First-principles data

1. GeO (space group P212121): HSE06 calculated E_g (direct) 1.49 eV
2. ThSc4 (space group #65): the Boltzmann equation for a metal (r2SCAN, scaled by Ziman's formula, with PBEsol's spin-orbit correction) phonon-limited electrical resistivity at 77 K from the Ziman formula 20.29 μΩ-cm
3. Zr5Al2C3 (space group #166): r2SCAN with the coupling to phonons Sommerfeld constant γ from r2SCAN 8.55 mJ/(mol K²)
4. molybdenum sulfoselenide (MoSeS) (space group #164): r2SCAN+D4 K_0 49 GPa
5. YTa2Ru3 (space group P-3m1): r2SCAN mean atomic volume 16.8 Å3/atom
6. Gd3AlO6 (space group #2), (-111)-oriented surface: r2SCAN VBM depth below vacuum 5.22 eV
7. AlAsO3 (space group Pnma): r2SCAN+rVV10 calculated E_g 4.00 eV
8. PbIn2O5 (space group #63): r2SCAN mass density 7.17 g/cm³, formation energy with respect to competing phases 43 meV per atom, cohesive energy per atom 4.18 eV atom⁻¹
9. Nb2Ga3 (space group #83): r2SCAN magnetic moment 0.00 μ_B/atom
10. SrLaMgTaO6 (space group #7), (111)-oriented surface: r2SCAN+rVV10 E_surf 1.61 J m⁻²
11. SrBiFeTiO6 (space group #146): Meep, on r2SCAN+U with the gap of HSE06 wire-grid polarizer extinction ratio at 248 nm 23.5 dB, TM transmittance of the wire-grid polarizer at 248 nm 46 %
12. YHfN (space group #187): r2SCAN magnetic moment 0.00 μ_B/atom